Computed values

PET-OMat-S (machine-learned potential) run on W2MoSi6 (C222), +2.4% biaxial strain in the (100) plane finished: energy relative to the unstrained cell = 21.01 meV/atom, mean in-plane stress, positive in tension = 9.784 GPa
MACE-MPA-0 (machine-learned potential) run on RuCo (P3m1), ε = +1.6% along [0001], all other strain components zero finished: energy relative to the unstrained cell = 4.192 meV/atom, uniaxial stress, positive in tension = 6.513 GPa
DFT-PBE run on LaPb2TaO6 (R-3), +1.2% shear strain between [11-20] and [0001] finished: energy relative to the unstrained cell = 0.333 meV/atom, shear stress = 0.562 GPa
SevenNet-0 (machine-learned potential) run on CsLaAl2Ge2 (Pmm2), biaxially strained by +2.4% in the (001) plane, cell otherwise fixed finished: energy relative to the unstrained cell = 8.003 meV/atom, mean in-plane stress, positive in tension = 1.823 GPa
PET-OMat-S (machine-learned potential) run on WSnS4 (Imma), uniaxially strained by +0.5% along [010] finished: energy relative to the unstrained cell = 0.086 meV/atom, uniaxial stress, positive in tension = 0.264 GPa
DFT-PBEsol run on Hg2ZnTe3 (C2), +2% biaxial strain in the (100) plane, other dimensions held finished: energy relative to the unstrained cell = 4.974 meV/atom, mean in-plane stress, positive in tension = 1.284 GPa
GFN1-xTB (tight binding) run on ordered Sn0.25Si0.75 (Fmm2), under biaxial strain of +0.75% in the (010) plane finished: energy relative to the unstrained cell = 0.959 meV/atom, mean in-plane stress, positive in tension = 0.805 GPa
SevenNet-l3i5+D3(BJ) (machine-learned potential) run on Zr3GeO8 (I-42m), uniaxially strained by +0.5% along [100] finished: energy relative to the unstrained cell = 0.149 meV/atom, uniaxial stress, positive in tension = 0.942 GPa
PET-OMat-S (machine-learned potential) run on InGaPAs (P-4m2), under biaxial strain of -2.4% in the (110) plane finished: energy relative to the unstrained cell = 8.711 meV/atom, mean in-plane stress, positive in tension = -2.372 GPa
DFT-PBEsol run on SnWO5 (Cm), under biaxial strain of +0.75% in the (001) plane finished: energy relative to the unstrained cell = 1.133 meV/atom, mean in-plane stress, positive in tension = 1.800 GPa
PET-OMAD-S (machine-learned potential) run on sphalerite (zinc sulfide), under biaxial strain of +0.8% in the (001) plane finished: energy relative to the unstrained cell = 0.670 meV/atom, mean in-plane stress, positive in tension = 0.699 GPa
MACE-MPA-0+D3(BJ) (machine-learned potential) run on double perovskite La2CrFeO6 (R-3), +3% uniaxial strain along [1-100], other dimensions held finished: energy relative to the unstrained cell = 8.796 meV/atom, uniaxial stress, positive in tension = 7.867 GPa
EAM (force field) run on Fe3Ni4 (C2/m), under biaxial strain of -1% in the (100) plane finished: energy relative to the unstrained cell = 2.744 meV/atom, mean in-plane stress, positive in tension = -4.257 GPa
DFT (LDA) run on ordered PbSe0.5Te0.5 (R-3m), biaxially strained by +2% in the (0001) plane, cell otherwise fixed finished: energy relative to the unstrained cell = 8.487 meV/atom, mean in-plane stress, positive in tension = 2.208 GPa
MACE-MPA-0+D3(BJ) (machine-learned potential) run on Ga3Al2AsSb4 (Cm), under biaxial strain of -3% in the (001) plane finished: energy relative to the unstrained cell = 13.89 meV/atom, mean in-plane stress, positive in tension = -2.739 GPa
PET-OMat-S (machine-learned potential) run on Zn2NiO3 (P-3m1), -3% biaxial strain in the (0001) plane finished: energy relative to the unstrained cell = 18.07 meV/atom, mean in-plane stress, positive in tension = -10.15 GPa